Within PBEsol ΔSCF on r2SCAN+rVV10 geometries, an O atom (bonded to O, and to Hf of the surface; accepting an H bond from N) of intact adsorbed O3 on aminated monoclinic HfO2(001) (bridging NH2: 3.8 nm⁻², bridging OH: 3.8 nm⁻²) (at a coverage of 0.95/nm²) (remark: its lab check passed, but had no case like this; the surface is metastable, as it has a lower form; at best metastable, as a reacted form is lower; a bond of the surface opens) is found to have a core-level O 1s binding energy (from the vacuum level of the adsorbate-free surface, calibrated to one measured line) of 535.91 eV and a core-level O 1s binding-energy shift (relative to the substrate's own line) of 1.10 eV.
Within PBEsol ΔSCF on r2SCAN+rVV10 geometries, an O atom (in C4O4W; bonded to C, and to 3 W of the surface) of the adsorbed product of the step W(CO)5* → W(CO)4* + CO* (earlier: W(CO)6 dissociates at its bond to CO) on clean W(110) (at a coverage of 0.88/nm²) (remark: its lab check passed, but had no case like this; the product may have lower forms) is found to have a core-level O 1s binding energy (from the Fermi level, calibrated to one measured line) of 531.97 eV.
Within HSE06 ΔSCF on r2SCAN+rVV10 geometries, a surface O atom (bonded to H and 2 Zn; accepting an H bond from O; 0.1 Å above the adsorbate-free surface's top heavy atom) beside reacted iPrOH (split into C3H7O (on Zn) and H (on O)) on hydroxylated wurtzite ZnO(0001), with 5.6 bridging OH per nm² (coverage 0.92 per nm²) (remark: the slab has an unscreened polarization field; the slab's own field lowers the top's lines by roughly 0.2 eV against the substrate's; other products may be lower) is found to have a core-level O 1s binding energy (from the vacuum level of the adsorbate-free surface, calibrated to one measured line) of 534.62 eV and a core-level O 1s binding-energy shift (relative to the substrate's own line) of 1.50 eV.
Within HSE06 ΔSCF on r2SCAN+rVV10 geometries, a surface O atom (bonded to H and Si, and to Ga of the adsorbate; donating an H bond to O; 0.1 Å below the adsorbate-free surface's top heavy atom) beside the adsorbed product of the step O-GaEt2* + O3 → O-GaEt(OOOEt)* (earlier: GaEt3 binds at O-H and loses Et as C2H6) on α-cristobalite SiO2(101) surface with 4.9 single silanol groups per nm² (at a coverage of 0.61/nm²) (remark: its lab check passed, but had no case like this; the product may have lower forms) is found to have a core-level O 1s binding energy (from the vacuum level of the adsorbate-free surface, calibrated to one measured line) of 539.41 eV and a core-level O 1s binding-energy shift (relative to the substrate's own line) of 1.46 eV.
A surface O atom (bonded to H and 2 La, and to Ta of the adsorbate; donating an H bond to O; level with the adsorbate-free surface's top heavy atom) beside the adsorbed product of the step O-H* + Ta(NtBu)(NEt2)3 → O-Ta(NtBu)(NEt2)2* + HNEt2 on hexagonal La2O3(0001) hydroxylated to 10.0 OH groups/nm² (at a coverage of 0.83/nm²) was studied in HSE06 ΔSCF on r2SCAN+rVV10 geometries (remark: its lab check passed, but had no case like this; one of several forms of this termination; the surface is metastable, as it has a lower form; the product may have lower forms; a little less sure, as it converged slowly), where its core-level O 1s binding energy (from the vacuum level of the adsorbate-free surface, calibrated to one measured line) equals 534.53 eV.
An O atom (bonded to O, and to Si of the surface; one of 2 alike) of intact adsorbed O3 on bare β-Si3N4(10-10) (coverage 0.76 per nm²) was studied in PBEsol ΔSCF on r2SCAN+rVV10 geometries (remark: its lab check passed, but had no case like this; a bond of the surface opens; less sure, as electrons probably drifted into a level that the hole pulls down), where its core-level O 1s binding energy (from the vacuum level of the adsorbate-free surface, calibrated to one measured line) equals 538.36 eV.